Computed values

## Bi3SbTe6, sheet, +1% uniaxial strain along a shortest lattice vector
r2SCAN meta-GGA results
calculated band gap: 1.06 eV

## Hg2 Pb2 S3 Se1 (R3m, No. 160)
DFT (PBE) results
calculated band gap: 0.50 eV

## Na2 Nb1 O6 Ta1 (Amm2, No. 38)
DFT (PBE) results
calculated band gap: 2.29 eV

## Cd1 In2 O6 Sn1 (P-6m2, No. 187)
HSE06 hybrid DFT results
calculated band gap: 0.00 eV

## 2H delafossite AlCuO2, at 3 GPa
PBE+SOC results
calculated band gap: 1.82 eV

## In4Te2SeS (P3m1), -0.5% uniaxial strain along [11-20]
PBE+D3(BJ) results
remark: doubtful: the gap is so narrow that the bands may be crossed or inverted
calculated band gap: 0.10 eV

## Cl2 Pb1, freestanding sheet
HSE06@PBE results
calculated band gap: 3.96 eV

## layered LiCoO2 (R-3m), +3% biaxial strain in the (0001) plane, other dimensions held
vdW-DF2 results
calculated band gap: 0.88 eV

## CuCo5O8 (F-43m)
DFT (PBE) results
calculated band gap: 0.00 eV

## Ba2 La1 O6 Ta1 (C2/m, No. 12), +2% biaxial strain in the (001) plane, other dimensions held
PBEsol0 results
calculated band gap: 5.69 eV

## As3 Sb1 Se1 Te5 (Cm, No. 8)
DFT (PBE) results
calculated band gap: 0.21 eV

## LiH (Fm-3m), -1.6% uniaxial strain along [111]
TPSS results
calculated band gap: 3.45 eV

## Fe3PtPd2 (P4/mmm)
DFT (PBEsol) results
calculated band gap: 0.00 eV

## Cs2TiF6 (P-3m1)
HSE06 hybrid DFT results
calculated band gap: 7.12 eV

## hexagonal La2O3 (P-3m1), -2.4% biaxial strain in the (0001) plane, other dimensions held
HSE06 hybrid DFT results
calculated band gap: 5.31 eV
observed: unstrained La2O3 (P-3m1): band gap = 6.0 eV (indirect, approximate)

## Hg1 S1 Se1 Zn1 (Pmm2, No. 25)
GW (G0W0 from PBE) results
calculated band gap: 0.70 eV